{"compound": "rhombohedral CoGaB₂O₆", "space_group": "R-3, no. 148", "method": "r²SCAN+U", "mean onsite force constant of the cobalt atoms [N/m]": 477, "mean onsite force constant of the gallium atoms [N/m]": 254, "mean onsite force constant of the boron atoms [N/m]": 621, "mean onsite force constant of the oxygen atoms [N/m]": 387}
{"compound": "monoclinic ordered Ba₀.₅Ca₀.₅P₂O₆", "space_group": "P2₁/c, no. 14", "method": "r2SCAN", "mean onsite force constant of the barium atoms [N/m]": 94, "mean onsite force constant of the calcium atoms [N/m]": 148, "mean onsite force constant of the phosphorus atoms [N/m]": 1035, "mean onsite force constant of the oxygen atoms [N/m]": 383}
{"compound": "Fr2LiBiBr6", "space_group": "Fm-3m", "method": "r²SCAN+rVV10", "mean onsite force constant of the francium atoms [N/m]": 20, "mean onsite force constant of the lithium atoms [N/m]": 16, "mean onsite force constant of the bismuth atoms [N/m]": 124, "mean onsite force constant of the bromine atoms [N/m]": 40}
{"compound": "CsZn4(BO3)3", "space_group": "P2/c", "method": "r2SCAN", "mean onsite force constant of the cesium atoms [N/m]": 38, "mean onsite force constant of the zinc atoms [N/m]": 194, "mean onsite force constant of the boron atoms [N/m]": 615, "mean onsite force constant of the oxygen atoms [N/m]": 336}
{"compound": "Ba4Ru3O10", "space_group": "Cmce", "method": "r2SCAN", "mean onsite force constant of the barium atoms [N/m]": 88, "mean onsite force constant of the ruthenium atoms [N/m]": 505, "mean onsite force constant of the oxygen atoms [N/m]": 160}
{"compound": "monoclinic CrGaInF₆", "space_group": "C2, no. 5", "method": "r²SCAN+U", "mean onsite force constant of the indium atoms [N/m]": 27, "mean onsite force constant of the gallium atoms [N/m]": 355, "mean onsite force constant of the chromium atoms [N/m]": 222, "mean onsite force constant of the fluorine atoms [N/m]": 114}
{"compound": "krieselite (Al₂GeO₄F₂)", "method": "r2SCAN", "mean onsite force constant of the aluminum atoms [N/m]": 350, "mean onsite force constant of the germanium atoms [N/m]": 611, "mean onsite force constant of the oxygen atoms [N/m]": 323, "mean onsite force constant of the fluorine atoms [N/m]": 173}
{"compound": "Al2Se3", "space_group": "Cc", "method": "r2SCAN", "mean onsite force constant of the aluminum atoms [N/m]": 170, "mean onsite force constant of the selenium atoms [N/m]": 136}